Calculated properties

Ca3Mg6Sb2PAs3 in P31m by hybrid DFT (HSE06) -> electron effective mass 0.34 m_e
Mg2SnSiN4 in I-42m, P = 1.5 GPa by TPSS -> electron effective mass 0.22 m_e
LaSH in P-6m2, at 3 GPa by PBEsol+D3(BJ) -> electron effective mass 0.36 m_e
magnesium zinc oxide MgZn5O6 in C222, under biaxial strain of +1.6% in the (010) plane by vdW-DF-cx -> electron effective mass 0.19 m_e
ferroelectric orthorhombic zirconia, under biaxial strain of -3% in the (010) plane by MS1 -> electron effective mass 1.63 m_e
CdZn4Se3Te2 in Cm, under biaxial strain of +1.6% in the (001) plane by DFT (r2SCAN) -> electron effective mass 0.11 m_e
calcium nitride chloride (Ca2NCl) in R-3m by DFT (r2SCAN) -> electron effective mass 0.58 m_e
C6H11AuCl2S3 in P212121, -1% uniaxial strain along [001] by r²SCAN+D3(BJ)-ATM -> electron effective mass 2.25 m_e
MgCdSSe in R3m by vdW-DF-C09 -> electron effective mass 0.15 m_e
H4MnO2Cl2 in C2/m, uniaxial strain ε = +3% along [001] by LDA+U (remark: not the ground state) -> electron effective mass 0.44 m_e
SnHf2S2Se4 in P3m1 by r²SCAN+rVV10 -> electron effective mass 0.46 m_e
indium gallium aluminum nitride In3GaAl2N6 in Cm by DFT-PBEsol -> electron effective mass 0.12 m_e
Ta3NbO10 in Cm, +0.8% biaxial strain in the (001) plane by DFT-PBEsol (remark: doubtful) -> electron effective mass 0.42 m_e
Sr3V2O8 in C2, +1.6% biaxial strain in the (001) plane, other dimensions held by DFT-PBEsol (remark: doubtful) -> electron effective mass 2.04 m_e
Cs2SiH6 in Fm-3m, uniaxial strain ε = -2% along [001] by GAM -> electron effective mass 0.45 m_e
gallium(II) sulfide (GaS) in Cmcm by AK13 (remark: doubtful) -> electron effective mass 0.61 m_e
BaSrLaBiO6 in Cm by DFT (r2SCAN) -> electron effective mass 0.50 m_e
Pb6Cd4Se4TeS5 in Pm by TASK -> electron effective mass 0.21 m_e
fluorine (F) in I4/m, P = 4 GPa by r²SCAN+D3(BJ) -> electron effective mass 2.42 m_e
silver cyanide (AgCN) in R3m, under biaxial strain of +1% in the (11-20) plane by rev-vdW-DF2 -> electron effective mass 0.65 m_e
C14H24Ge2 in C2/m by DFT (LDA) (remark: doubtful) -> electron effective mass 1.76 m_e
C7H5Br2NO2 in P-1, -3% uniaxial strain along [001] by r²SCAN+rVV10 (remark: doubtful) -> electron effective mass 5.65 m_e
aluminum gallium telluride AlGaTe2 in Cm, under biaxial strain of +3% in the (001) plane by HSE06+D3 -> electron effective mass 0.13 m_e
Ga2TaPO8 in Cmmm, P = 6 GPa by DFT-PBEsol -> electron effective mass 0.80 m_e